{"compound": "La2Rh2In", "space_group": "P4/mbm", "method": "DFT-r2SCAN", "mean Bader charge on lanthanum atoms [e]": 1.35, "mean Bader charge on rhodium atoms [e]": -1.20, "mean Bader charge on indium atoms [e]": -0.31}